orthorhombic GaFe14V [Cmmm] was studied in r2SCAN (remark: metallic, and in good metals electrons carry most of the heat), where its Pugh's ductility index (B/G) equals 2.13, its longitudinal speed of sound equals 5.86 km/s, its transverse speed of sound equals 3.15 km/s, its mean sound speed equals 3.51 km/s, its θ_D equals 458 K and its minimum lattice thermal conductivity equals 1.3 W m-1 K-1.
Within r2SCAN, Ag3Au5 [P-1] is found to have a g(E_F) of 0.26 per eV per atom.
Within r2SCAN+rVV10, rhombohedral In3MgTl3Br8 [R-3m] is found to have a Tl 6s electron count per atom (filled states) of 2.0, an occupied Tl 6s band centre relative to the VBM of -4.28 eV, a Tl 6p electron count per atom (filled states) of 0.8, an In 5s electron count per atom (filled states) of 1.9, an occupied In 5s band centre relative to the VBM of -2.51 eV and an In 5p electron count per atom (filled states) of 0.8.
tetragonal ZnPt2Sc [I4/mmm] was studied in r2SCAN, where its plasma frequency ω_p equals 5.55 eV, its root-mean-square Fermi velocity equals 8.30 ×10⁵ m/s, its product of resistivity and mean free path equals 13.5 ×10⁻¹⁶ Ω m², its minimum unscreened plasma frequency equals 3.71 eV, its ω_p,max equals 8.05 eV and its product of bulk resistivity and mean free path (ρ_0λ) along the optimal axis equals 6.40 ×10⁻¹⁶ Ω m².
Within r2SCAN, rhombohedral AuAg2F [R3m] is found to have an interband part of Im ε(ω) at a photon energy of 3 eV of 6.0 and an interband part of Im ε(ω) at a photon energy of 5 eV of 4.2.
Within r2SCAN, monoclinic TcSr2LiN4 [P21/m] is found to have a d_NN(Tc–N) of 1.80 Å, a d_NN(Li–N) of 1.98 Å and a d_NN(Sr–N) of 2.62 Å.
La4Mg3Co2 [P2/m] was studied in r2SCAN, where its shear elastic modulus equals 16.5 GPa, its Young modulus equals 42.9 GPa, its Poisson's ratio ν equals 0.30, its ρ_calc equals 5.02 g/cc, its bulk modulus equals 35.6 GPa and its universal anisotropy equals 1.4.
Within r2SCAN, monoclinic Ag4Pd2Sr3 [C2/m] is found to have a g(E_F) of 0.31 per eV per atom.
rhombohedral Pd6Ba2SiP [R-3m] was studied in r2SCAN, where its g(E_F) equals 0.42 per eV per atom.
tetragonal FeCeSi [P4/nmm] was studied in r2SCAN, where its zz component of the Fe electric-field-gradient tensor in its principal axis system equals -0.49 ×10²¹ V/m², its electric field gradient asymmetry η at the iron nucleus equals 0.51, its zz component of the Si electric-field-gradient tensor in its principal axis system equals 0.53 ×10²¹ V/m² and its electric field gradient asymmetry η at the silicon nucleus equals 0.29.
orthorhombic Ca4As3 [Pbam] was studied in r2SCAN+rVV10, where its electron effective mass m* equals 0.59 m_e.
tetragonal Ir4La2GeAs3 [P-4m2] was studied in r2SCAN, where its average volume per atom equals 18.6 A^3/atom.
orthorhombic Ag5Pd6Nb [Cmmm] was studied in r2SCAN, where its interband part of Im ε(ω) at a photon energy of 0.5 eV equals 43, its interband part of Im ε(ω) at a photon energy of 0.75 eV equals 34, its interband part of Im ε(ω) at a photon energy of 1 eV equals 35, its interband part of Im ε(ω) at a photon energy of 1.25 eV equals 38, its interband part of Im ε(ω) at a photon energy of 1.5 eV equals 36 and its interband part of Im ε(ω) at a photon energy of 2 eV equals 35.
MnCoAl2 [P4/mmm] was studied in r2SCAN, where its Mn 3d electron count per atom (filled states) equals 5.9, its barycentre of the filled part of the Mn 3d band referenced to the Fermi energy equals -2.23 eV, its Co 3d electron count per atom (filled states) equals 8.1, its barycentre of the filled part of the Co 3d band referenced to the Fermi energy equals -1.89 eV, its Al 3p electron count per atom (filled states) equals 2.4 and its barycentre of the filled part of the Al 3p band referenced to the Fermi energy equals -4.09 eV.
Within r2SCAN+rVV10, orthorhombic SbF3 [Pnma] is found to have an incompressibility of 22 GPa.
rhombohedral WIn6O12 [R-3] was studied in r2SCAN, where its Pugh's ductility index (B/G) equals 2.50, its longitudinal speed of sound equals 5.95 km/s, its transverse speed of sound equals 3.04 km/s, its mean sound speed equals 3.40 km/s, its θ_D equals 438 K and its minimum lattice thermal conductivity equals 1.3 W m-1 K-1.